DFT results

diamond cubic silicon, Nb_{Si}, ground-state structure at each charge state q by r2SCAN meta-GGA => relaxation volume in charge state -1 with the Fermi level at the valence band maximum 9.4 Å^3, relaxation volume in charge state -1 with the Fermi level at the conduction band minimum 12.2 Å^3, change in formation energy per unit tensile biaxial strain in the (001) plane for charge state -1 with the Fermi level at the valence band maximum -72 meV/%, strain derivative of the defect formation energy under uniaxial tension along [110], charge state -1, Fermi level at the VBM -34 meV/%
the reaction CH3CHNHCH3* → CH3CNHCH3* + H* on Ru(10-15) by harmonic transition-state theory on rev-vdW-DF2 (remark: this method missed its lab check on barriers) => log10 of the forward rate constant in s⁻¹ at 200 °C 8.7, log10 of the forward rate constant in s⁻¹ at 300 °C 9.5, log10 of the forward rate constant in s⁻¹ at 400 °C 10.1, log10 of the reverse reaction rate per site in s⁻¹ at unit coverages and 300 °C 7.1
low-density amorphous structure of InGaZnO₄ at 4.75 grams per cubic centimetre, O atom (bonded to 1 In and 2 Zn; 3.53 Å from the defect) at an O vacancy holding one H (charge -1; as H on metal; the missing O was bonded to 2 In and 1 Ga; nearest metals Ga at 1.9 Å, In at 2.0 Å, In at 3.1 Å, Zn at 3.1 Å and In at 3.8 Å) by LAK on r2SCAN geometries (remark: such values missed their lab check; a learned potential made the glass; it may ionize in a larger cell; metals trap two of the electrons, and in HSE06 such forms are almost never as stable as charge +1) => ¹⁷O quadrupole coupling constant (C_Q) 4.27 MHz
transformation of H₂O plus Si(OH)₂(CH₂Cl)(OSiH₃) into SiH₃(OH) plus Si(OH)₃(CH₂Cl) under aqueous conditions, pure water as a continuum only, non-dissociated solutes at 1 mol/L by LC-ωPBE-D3(BJ)/SMD//B3LYP-D4 (remark: checked against only a few measurements) => Gibbs free energy of reaction at 25 °C 9.8 kJ mol⁻¹
gas-phase dissociation ZnMe(SiCl3)⁻ → Zn(SiCl3)⁻ + CH3 by ωB97M-V//ωB97X-D3(BJ) (remark: not checked against measurements) => 0 K dissociation energy 1.28 eV
m-ZrO₂(-111) hydroxylated with 4.5 bridging OH nm⁻², reaction HfCp2Cl2 → Hf(C5H5)2Cl* + Cl* (HfCp2Cl2 = dichlorobis(cyclopentadienyl)hafnium), surface cell area 1.33 nm², p = 10 Pa by transition-state theory on HSE06-D3(BJ)//r2SCAN+rVV10 (remark: r2SCAN+rVV10 missed its lab check on sticking probabilities; includes a rearrangement of the surface) => Arrhenius activation energy for reaction from the adsorbed state (250 °C) 0.18 eV, log10 of the rate constant from the adsorbed state in s⁻¹ at 250 °C 10.6, log10 of the gross forward rate per site in s⁻¹ at 250 °C, not corrected for the reverse reaction 4.1
hafnium oxide (Pca2₁), Ag_{Hf} by DD-RSH-CAM (remark: the carriers may be the host's own; a charge may not be stable) => highest stable defect charge state 1 e
bare TiN(100), MoCl5 adsorbed on a full inhibitor layer of CF3COOH (bound by CF3COOH → C2O2F3* + ½ H2; 5.6 per nm²), less one molecule per cell,, 1.78 nm² cell by transition-state theory on optB88-vdW//r2SCAN+rVV10 (remark: not checked against measurements; with estimated vibrations) => log10 of the first-order rate constant for molecular desorption in s⁻¹ at 250 °C 12.2
BH2N(CH3)2 adsorbed on Mo(111) by RPBE//rev-vdW-DF2 (remark: the same calculation in rev-vdW-DF2 missed its lab check) => surface binding energy of the adsorbate, Eb (negative if bound) -0.77 eV, formation energy relative to BH₃(g), NH₃(g), CH₄(g) and H₂(g) -0.05 eV
bare α-Al₂O₃ (0001) substrate, N atom (bonded to 2 C and Si, and to Al of the surface; one of 2 alike) of intact adsorbed SiH(NMe2)3, adsorbate coverage of 0.73 per nm² by HSE06 ΔSCF on r2SCAN+rVV10 geometries (remark: its lab check passed, but had no case like this) => BE(N 1s) relative to E_vac of the surface prior to adsorption (single-line experimental calibration) 405.49 eV
platinum silicide (Pnma), suspended (100)-oriented film, 1.12 nm in thickness,, 16-atomic-layer slab, both surfaces Si-terminated, unrelaxed spacing of 0.96 Å to the subsurface Pt layer, T = 300 K, transport along [001] by PBEsol + non-self-consistent spin-orbit coupling on rescaled r2SCAN geometries (remark: not checked against measurements) => Sharvin conductance per width GSh/W at a Fermi-level offset of -0.2 eV 3.34 G₀/nm, Sharvin conductance per width GSh/W at a Fermi-level offset of -0.1 eV 3.41 G₀/nm, Sharvin conductance per width GSh/W at a Fermi-level offset of +0.1 eV 4.06 G₀/nm, Sharvin conductance per width GSh/W at a Fermi-level offset of +0.2 eV 5.06 G₀/nm
OH-terminated amorphous SiO₂ (4.1 OH nm⁻²), etch step (*O)2SiF2 + PF3(g) → (*O)SiF3 + *OPF2 (PF3 breaking the Si-O back bond; once the site has reacted with 1 HF), site: Si, initial bonds: F 1.57 Å, F 1.58 Å, O 1.60 Å, O 1.61 Å, bond broken: 1.61 Å, cell area: 1.45 nm² by HSE06-D3(BJ)//r2SCAN+rVV10 with a CCSD(T) cluster correction (remark: r2SCAN+rVV10 missed its lab check on barriers; one patch of a glass that a learned potential made; one site of one small amorphous model; the surface is metastable, as it has a lower form) => intrinsic activation barrier (referenced to the adsorbed reactants) 2.30 eV, E(TS) − E(separated reactants) 1.74 eV, ΔE‡_rev 2.00 eV, overall activation energy (maximum energy increase from any state to any subsequent state) 2.30 eV
H₂S adsorption on the pristine 2×1 diamond(100) surface with symmetric dimers, non-dissociative adsorption, θ = 0.99 nm⁻² by RPA@PBEsol//r2SCAN+rVV10 (remark: this method missed its lab check; at best metastable, as a reacted form is lower in r2SCAN+rVV10) => adsorption energy, negative when adsorption is favourable -0.14 eV
amorphous In-Ga-Zn oxide (In:Ga:Zn = 1:3:2), O atom (neighbours Ga at 1.86 Å (which has 3 O), Ga at 1.90 Å (4 O), In at 2.10 Å (5 O); 2.29 Å from the defect) at an O vacancy (charge +1; the missing O was bonded to 1 In, 1 Ga and 1 Zn; nearest metals Ga at 1.7 Å, Zn at 2.0 Å, In at 2.5 Å, Ga at 3.1 Å and In at 3.4 Å) by HSE06 on r2SCAN geometries (remark: not checked against measurements; a learned potential made the glass; this form is never the stable one in HSE06) => A_iso(¹⁷O) -64.5 MHz, ¹⁷O hyperfine principal value (smallest in magnitude) -55.5 MHz, ¹⁷O hyperfine tensor eigenvalue of second-largest magnitude -56.1 MHz, ¹⁷O hyperfine principal value (largest in magnitude) -82.0 MHz
the reaction Ir(hfac)(CO)2* + O* → Ir(hfac)(CO)* + CO2* on Ir(111), hfac: hexafluoroacetylacetonate by optB88-vdW//rev-vdW-DF2 (remark: the same calculation in rev-vdW-DF2 missed its lab check) => ETS − EIS, with the reactants adsorbed separately as the initial state 1.52 eV
rutile TiO2 with 2 Al for Ti and 1 O vacancy in 16 formula units, lowest arrangement found, (101) film strained 50% of the way to the lattice of SnO2, space group P1, the ideal rutile cell's axes, single domain at 0 K and fixed strain by DFT (PBEsol) (remark: the same calculation in r2SCAN+rVV10 missed its lab check; the rutile cell can't hold a distortion that may lower it; for one orientation of the dopants; seems to include a switch that may be irreversible; the cell is polar, so this may be a frozen ferroelectric's response; undoped rutile TiO2 comes out much too soft) => relative permittivity normal to the film between −1 and +1 MV/cm 238, field-induced polarization perpendicular to the film at 1 MV/cm, for the stiffer field polarity 8.83 μC/cm2, out-of-plane energy storage density at 1 MV/cm (stiffer polarity) 4.13 J/cm³
non-crystalline In-Zn oxide of metal composition In:Zn = 2:1, O atom (bonded to 3 In and 2 Zn; 3.85 Å from the defect) at interstitial H (charge +1; as a hydroxyl; nearest metals Zn at 2.3 Å, In at 2.6 Å, In at 2.7 Å, In at 2.8 Å and In at 2.8 Å) by r2SCAN meta-GGA (remark: such values missed their lab check; a learned potential made the glass) => ¹⁷O quadrupole coupling constant (C_Q) 2.08 MHz, EFG asymmetry parameter η 0.74
Rh(CH3)(CO)2 adsorbed on Rh(211) by optB88-vdW//rev-vdW-DF2 (remark: the same calculation in rev-vdW-DF2 missed its lab check) => formation energy relative to Rh(s), CH₄(g), H₂O(g) and H₂(g) 1.93 eV
interstitial hydrogen near the interface between HfO₂ and Si(001), 6.9 Å into the amorphous HfO2 from interface 2, the lower (001) face of Si against HfO2, bonded to 1 O at charge +1, bonded to 2 Hf at charge -1 by HISS (remark: one site in one model; one charge is only metastable; the same calculation in HSE06 missed its lab check) => (+1/-1) charge transition level above the Si VBM 1.44 eV
Si0.5Ge0.5(100)-(2×1), with one Cl on each dimer atom, recoil ejection of Cl from the surface, kick along the outward normal to the Cl atom, which has 1 Cl-Si bond to the surface and lies 0.11 Å below the highest atom, 1.22 nm² cell at 0 K by r2SCAN+rVV10 on r2SCAN geometries (remark: not checked against measurements) => rigid dissociation energy for loss of neutral Cl (no atoms relaxed) 4.20 eV
an isolated pair of neutral Ga and Te atoms, lowest electronic state found, relative to the separate atoms by scalar-relativistic PBE0 (remark: not checked against measurements) => pair interaction energy at an interatomic distance of 1.4 Å 28.82 eV, pair interaction energy at an interatomic distance of 1.5 Å 18.05 eV, pair interaction energy at an interatomic distance of 1.6 Å 10.77 eV, pair interaction energy at an interatomic distance of 1.8 Å 2.491 eV, pair interaction energy at an interatomic distance of 2 Å -1.145 eV, pair interaction energy at an interatomic distance of 2.2 Å -2.518 eV
amorphous In-Ga-Zn-O (In:Ga:Zn = 3:1:2), Ga atom (bonded to 4 O at 1.82 to 1.89 Å), defect-free, melt-quenched sample 7 by r2SCAN meta-GGA (remark: such values missed their lab check; a learned potential made the glass) => ⁷¹Ga NMR quadrupolar coupling parameter C_Q 8.4 MHz, EFG asymmetry parameter η 0.76
molybdenum disilicide (I4/mmm) by RPBE on rescaled r2SCAN geometries (remark: not checked against measurements) => area-normalised bulk conductance in the ballistic limit ([1-10] direction, 300 K) 0.116 ×10¹⁵ S/m²
slab model of the tetragonal Hf₀.₅Zr₀.₅O₂ (112) surface (P42/nmc, free-standing, 3 cation layers), indexed with a = 3.6 Å, b = 3.6 Å, c = 5.2 Å, alternating Hf/Zr planes, unpassivated, symmetry imposed by r2SCAN+rVV10 (remark: not checked against measurements; keeps its phase only while its symmetry is held) => cation sublattice layer spacing L1–L2 (L1 at the surface, both faces averaged) 1.697 angstrom
ferroelectric lithium niobate, Mo_{Li} by DD-RSH-CAM => highest stable defect charge state 5 e, lowest stable charge state -1 e
4H-silicon carbide, Ni_{C}, 4H structure, nickel relaxes away from the quasi-cubic carbon site to resemble an interstitial next to a vacancy, net charge +2, ignoring scattering by free carriers, mean over all directions by HSE06 (partly with r2SCAN force constants) + T-matrix and Boltzmann transport (remark: the same calculation in r2SCAN missed its lab check on dopants that give free carriers; the defect's scattering is probably a little low; from a small supercell, whose images affect the defect strongly) => κph (T = 300 K, n_def = 1 × 10¹⁷ cm⁻³) 467 W/mK, κL at room temperature with 1 × 10¹⁸ defects/cm³ 436 W/mK, lattice thermal conductivity at room temperature for a defect concentration of 1 × 10¹⁹ cm⁻³ 312 W/mK, lattice contribution to the thermal conductivity at room temperature with 1 × 10²⁰ defects per cm³ 142 W/mK
trivalent silicon defect (neighbors: 2 Ge + 1 O) near the interface of Si-lattice-matched strained Si₀.₇₅Ge₀.₂₅(001) with a HfO₂-on-SiO₂ dielectric, 0.4 Å into the Si0.75Ge0.25 from interface 4, the lower (001) face of Si0.75Ge0.25 against SiO2, total charge -1, reaction: Si-H + H in a bond of the channel → bare Si + H2 by HISS (remark: one path at one site in one model; the bonds that change differ from those named; the products have a lower arrangement; the same calculation in HSE06 missed its lab check) => activation energy for the reverse reaction, Ea,r 0.78 eV, reaction energy, ΔE 1.01 eV
zinc blende gallium arsenide (F-43m), Sn_{Ga}, charge +1, atom: Ga with 4 As at 2.44 to 2.47 Å, 4.1 Å from the defect by PBEsol ΔSCF on r2SCAN geometries (remark: such values missed their lab check, which had only other elements; one k-point can split like atoms by about 0.3 eV) => Ga 2p core-level binding energy shift from the defect-free crystal 0.25 eV
nickel disilicide (Fm-3m), randomly distributed N interstitials, N_defects/N_sites = 5.8/100 by DFT (PBEsol) (remark: not fully relaxed) => electronic density of states at the Fermi energy, N(EF) 0.26 states/(eV atom)
a-Si₃N₄ with 4.3 NH₂/nm² and 4.3 NH/nm², reaction Mo(CO)6 → MoC6O6(NH2)* (in which the surface's Si-N bond parts, with what it took from the surface in brackets) at a full inhibitor layer of butylamine (bound by BuNH2 → C4H11N*; 1.7 per nm²), less one molecule per cell,, surface cell area 1.16 nm², p = 10 Pa by transition-state theory on r2SCAN+rVV10 (remark: not checked against measurements; its edge-sharing tetrahedra may be unusually reactive; one patch of a glass that a learned potential made; the slab has a lower form; with estimated vibrations) => common logarithm of the net per-site reaction rate in s⁻¹ at 150 °C, competition from other reactions ignored -10.7, common logarithm of the net per-site reaction rate in s⁻¹ at 250 °C, competition from other reactions ignored -9.0, common logarithm of the net per-site reaction rate in s⁻¹ at 350 °C, competition from other reactions ignored -7.9
non-crystalline In-Ga oxide of metal composition In:Ga = 3:1, O atom (bonded to 4 In; 2.63 Å from the defect) at interstitial H (charge -1; as a hydroxyl; nearest metals In at 2.5 Å, In at 2.7 Å, In at 2.7 Å, In at 2.7 Å and In at 2.8 Å) by r2SCAN meta-GGA (remark: not checked against measurements; a learned potential made the glass; it may ionize in a larger cell; metals trap two of the electrons, and in HSE06 such forms are almost never as stable as charge +1; without the cell's charged background, about 0.2 eV higher per unit of positive charge; with the core hole its sign may differ) => initial-state chemical shift of the O 1s binding energy from its mean in the defect-free film -0.19 eV, initial-state oxygen 1s core-electron binding energy minus that of the same atom without the defect -0.04 eV
gas-phase reaction SiH3(CH2SiMe3) → SiH2 + SiMe4 by PBE0-D3(BJ) => ΔrH(298 K) 246.5 kJ mol⁻¹, reaction entropy ΔSr (298 K, 1 bar) 137 J/(mol K)